DFT results

| Crystal | Space group | Case | Method | Remark | Result |
|---|---|---|---|---|---|
| tetragonal Ag₅Cu₂(1 0 1) surface | I4/mmm | 11.3 Å thin film | DFT-r2SCAN | - | density of states N(E) averaged over approximately EF ± 0.2 eV 0.266 states/eV per atom |
| rhombohedral CoPt₂Ni(112̄0) surface | R3̄m | 5.3 Å thin film | HISS | - | density of states N(E) averaged over approximately EF ± 0.2 eV 0.131 states/eV per atom; spin polarization around the Fermi energy 31.09 %; highest spin moment of any atom 2.423 μB |
| rhombohedral La₂Pd₆P | R3̄m | - | DFT-r2SCAN | - | density of states N(E) averaged over approximately EF ± 0.2 eV 0.519 states/eV per atom |
| monoclinic Ti₂W(0 1 0) surface | P2₁/m | 11.2 Å thin film | N12 | - | density of states N(E) averaged over approximately EF ± 0.2 eV 1.414 states/eV per atom |
| rhombohedral ZrV₃C₄ | R3̄m | - | DFT-HSE06 | - | density of states N(E) averaged over approximately EF ± 0.2 eV 0.375 states/eV per atom |
| monoclinic FeNi₃P₂(0 0 1) surface | C2/c | 10.3 Å thin film | DFT-r2SCAN | doubtful | density of states N(E) averaged over approximately EF ± 0.2 eV 0.475 states/eV per atom; spin polarization around the Fermi energy -5.28 %; highest spin moment of any atom 2.717 μB |
| monoclinic Zr₂TiC₂(0 1 0) surface | C2/m | 7.0 Å thin film | DFT-HSE06 | - | density of states N(E) averaged over approximately EF ± 0.2 eV 0.371 states/eV per atom |
| BaNiGa3 | I4mm | (100) surface, 8.8 Å film | DFT-PBEsol | doubtful | density of states N(E) averaged over approximately EF ± 0.2 eV 0.587 states/eV per atom |